Simulation summary

With scalar-relativistic MP2, we obtain for a pair of neutral Sn atoms in vacuum (lowest-energy state found, zero impact parameter, as a function of c.m. collision energy) (remark: not checked against measurements) an apsis of the collision at 1 eV of 2.027 angstrom, an apsis of the collision at 3 eV of 1.922 angstrom, an apsis of the collision at 10 eV of 1.731 angstrom, an apsis of the collision at 30 eV of 1.501 angstrom, an apsis of the collision at 100 eV of 1.232 angstrom and an apsis of the collision at 300 eV of 0.991 angstrom.